At the r2SCAN level, BeCdSe<sub>2</sub> (space group I-42d) shows a largest electro-optic tensor element r<sub>ij</sub> of 2.46 pm/V, a maximum n³r of 38.8 pm/V and a largest electro-optic n³r normalised to the permittivity along the field of 4.15 pm/V.

At the r2SCAN level, Cu<sub>2</sub>SiSeS<sub>2</sub> (space group Imm2) (at 300 K) shows a wavenumber below which vibrational modes carry 50% of the heat current of 34 1/cm and a wavenumber below which vibrational modes carry 90% of the heat current of 110 1/cm.